{"formula": "dissociation of adsorbed HCHO into adsorbed HCO and H on CO-precovered Mo(110) (12.5 CO per nm²)", "case": "simulation cell of 1.12 nm² in the surface plane", "xc": "r²SCAN+rVV10//rev-vdW-DF2", "remark": "not checked against measurements", "reaction energy at infinite separation of the adsorbed species [eV]": -0.58}
{"formula": "conversion of adsorbed Ni(CH₂CHCH₂) and adsorbed oxygen into adsorbed Ni(CH₂CHCH) and adsorbed OH on Ni(111)", "xc": "rev-vdW-DF2", "remark": "this method puts whole depositions too far uphill", "reaction energy at infinite separation of the adsorbed species [eV]": 0.14}
{"formula": "CH₂CHCH* fragmentation step giving C₂H₂* + CH₂* on a CoSi₂(110) slab with an Co/Si mixed termination", "xc": "rev-vdW-DF2", "remark": "not checked against measurements", "reaction energy at infinite separation of the adsorbed species [eV]": 0.01}
{"formula": "bromine transfer to the surface (SiBr₂* → SiBr* + Br*) on Si-terminated NbSi₂(101̄2) with an initial Si adatom density of 15.6 nm⁻²", "case": "simulation cell of 1.53 nm² in the surface plane", "xc": "r²SCAN+rVV10//rev-vdW-DF2", "remark": "not checked against measurements; the surface itself rearranges; an adsorbed state may be short-lived; the layer rearranges into a lower form than its reference; the layer has a lower arrangement that the search missed; the layer is metastable", "reaction energy at infinite separation of the adsorbed species [eV]": -0.45}
{"formula": "reaction Cu(Me-amd)* → Cu* + Me-amd* on Al/Cu-terminated θ-CuAl2(101)", "case": "Me-amd: N,N'-dimethylacetamidinate", "xc": "RPBE//rev-vdW-DF2", "remark": "this method puts whole depositions too far uphill", "reaction energy at infinite separation of the adsorbed species [eV]": -0.03}
{"formula": "La₂Si₂O₇ (amorphous)", "case": "reaction La-O + H2 → La-H + H-O of one molecule with one La-O bond, one scissile bond of 2.36 Å chosen for a low-energy transition state and product, 7 O around the attacked La, 3 La around the leaving O at 109° and 110° to the scissile bond", "xc": "PBE0-D3(BJ) on r²SCAN+rVV10 geometries", "remark": "the same calculation in r2SCAN+rVV10 missed its lab check on reaction energies; a learned potential made the glass; other bonds change too; the search is unsure in glasses with a metal; the attacked bond doesn't fully break", "overall reaction energy from the free gas molecule and guest-free glass to the product (negative if downhill) [eV]": -0.31}
{"formula": "hydrogenated amorphous silicon carbide (a-SiC:H, 42 at.% H, Si₄₀C₄₄H₆₀ cell)", "case": "reaction Si-C + HBr → Si-Br + H-C of one molecule with one Si-C bond, minimum over the sampled bonds of this type", "xc": "rev-vdW-DF2 on r²SCAN+rVV10 geometries", "remark": "the same calculation in r2SCAN+rVV10 missed its lab check on reaction energies; the glass is a bond-switching model", "overall reaction energy from the free gas molecule and guest-free glass to the product (negative if downhill) [eV]": -1.42}
{"formula": "the reaction SiH3CH3* → CH3* + SiH3* on Si-terminated IrSi(011) (axes b < a < c) precovered with 7.6 Si per nm²", "case": "1.57 nm² cell", "xc": "r²SCAN+rVV10//rev-vdW-DF2", "remark": "not checked against measurements", "reaction energy at infinite separation of the adsorbed species [eV]": -1.18}
{"formula": "dissociation of adsorbed HF into F* and H* on Rh(111) at a F precoverage of 11.9 nm⁻²", "case": "simulation cell of 1.01 nm² in the surface plane", "xc": "rev-vdW-DF2", "remark": "not checked against measurements; an adsorbed state may be short-lived", "reaction energy at infinite separation of the adsorbed species [eV]": 2.32}
{"formula": "Si₄O₅N₂ (amorphous)", "case": "reaction Si-O + HCl → Si-Cl + H-O of one molecule with one Si-O bond, scissile bond of 1.63 Å chosen to give a low-energy transition structure, attacked Si center bearing 3 O and 1 N, departing O 2-fold coordinated by Si with a bond angle of 131°", "xc": "r²SCAN+rVV10", "remark": "this method missed its lab check on reaction energies; a learned potential made the glass; the attacked bond doesn't fully break", "overall reaction energy from the free gas molecule and guest-free glass to the product (negative if downhill) [eV]": 0.39}
{"formula": "(CH₃)₃CN* dissociation into CH₃C(CH₂)(CH₃)N* and H* on the Si-terminated (112) surface of tetragonal MoSi₂ with 7.3 preadsorbed N atoms per nm²", "case": "simulation cell of 1.24 nm² in the surface plane", "xc": "optB88-vdW//rev-vdW-DF2", "remark": "not checked against measurements; the surface itself rearranges; an adsorbed state may be short-lived; the layer rearranges into a higher form than its reference, and a lower one may exist; the layer has a lower arrangement that the search missed; may include a further rebuilding of the surface", "reaction energy at infinite separation of the adsorbed species [eV]": -0.78}
{"formula": "surface reaction Al(CH₃)₂(ads) + Ti(CH₃)Cl₃(ads) → Al(CH₃)₂Cl(ads) + Ti(CH₃)Cl₂(ads) on Al-terminated Al₃Ti(110)", "xc": "r²SCAN+rVV10//rev-vdW-DF2", "remark": "this method puts whole depositions too far uphill; an adsorbate has partly split; may include the slab's own magnetism", "reaction energy at infinite separation of the adsorbed species [eV]": 0.40}